First-principles data

Within HSE06, an O vacancy with added NH near the interface of amorphous La2O3 on amorphous SiO2 (0.5 Å into the amorphous La2O3 from interface 1) (remark: one site in one model; this method missed its lab check) is found to have an A_iso(139La) of the atom with the highest spin population, q = -1 of 116.1 MHz.